Calculations on NbNiAl2 (P4/mmm) with BLYP (remark: doubtful: it includes the strain energy of another functional's geometry) yield a ΔE_f of -0.48 eV per atom.
With SevenNet-l3i5 (machine-learned potential), we obtain for wolframite-type GaTaO4 (P2/c, No. 13) a ΔE_f of -2.41 eV per atom.
Calculations on CoPtCu4 (P-3m1, No. 164) with r2SCAN yield a ΔE_f of 0.02 eV per atom.
With r2SCAN, we obtain for Ti4Co3IrRh4 (P2/c) a ΔE_f of -0.51 eV per atom.